{"compound": "MgZn3S2Se2", "space_group": "P3m1", "system": "(11-20) surface, 6.0 Å film", "method": "DFT (PBE)", "mean distance to the nearest neighbour [Å]": 2.367, "distance between the film's outermost nuclei [Å]": 4.573, "shortest distance between two atoms [Å]": 2.268}
{"compound": "CuZn", "space_group": "R-3m", "system": "(11-20) surface, 5.3 Å film", "method": "DFT (PBEsol)", "mean distance to the nearest neighbour [Å]": 2.460, "distance between the film's outermost nuclei [Å]": 3.918, "shortest distance between two atoms [Å]": 2.417}
{"compound": "(010) ordered W0.6Mo0.4 surface", "space_group": "Fmmm, orthorhombic", "system": "6.7 Å film", "method": "DFT (PBEsol)", "mean distance to the nearest neighbour [Å]": 2.666, "distance between the film's outermost nuclei [Å]": 4.322, "shortest distance between two atoms [Å]": 2.658}
{"compound": "(11-20) ordered Sc0.5In0.5N surface", "space_group": "P3m1, trigonal", "system": "3.5 Å film", "method": "DFT (PBEsol)", "mean distance to the nearest neighbour [Å]": 2.017, "distance between the film's outermost nuclei [Å]": 2.099, "shortest distance between two atoms [Å]": 1.994}
{"compound": "platinum palladium silicide (PtPdSi2)", "space_group": "Pmc2_1, orthorhombic", "system": "(010) surface, 17.8 Å film", "method": "DFT-LDA", "mean distance to the nearest neighbour [Å]": 2.387, "distance between the film's outermost nuclei [Å]": 16.54, "shortest distance between two atoms [Å]": 2.347}
{"compound": "TaVRu2", "space_group": "P4/mmm", "system": "(110) surface, 10.3 Å film", "method": "DFT (r2SCAN)", "mean distance to the nearest neighbour [Å]": 2.569, "distance between the film's outermost nuclei [Å]": 8.493, "shortest distance between two atoms [Å]": 2.452}
{"compound": "(11-20) GaBNSb surface", "space_group": "P3m1, trigonal", "system": "5.2 Å film", "method": "DFT (PBEsol)", "mean distance to the nearest neighbour [Å]": 1.766, "distance between the film's outermost nuclei [Å]": 4.237, "shortest distance between two atoms [Å]": 1.390}
{"compound": "Si2CGe", "space_group": "R3m", "system": "(11-20) surface, 3.4 Å film", "method": "DFT (PBE)", "mean distance to the nearest neighbour [Å]": 1.944, "distance between the film's outermost nuclei [Å]": 2.954, "shortest distance between two atoms [Å]": 1.781}